Calculated properties

OsAl (No. 221), vacancy-mediated palladium diffusion, Os-site substitutional–vacancy pair, vacancy also on the Os site by r²SCAN (remark: not checked against measurements) => solute-vacancy binding energy (positive if they attract) 0.22 eV
MoP (P-6m2), Sn migration by the vacancy mechanism, on P's site, paired with a vacancy of P by r²SCAN (remark: not checked against measurements) => solute-vacancy binding energy (positive if they attract) 0.09 eV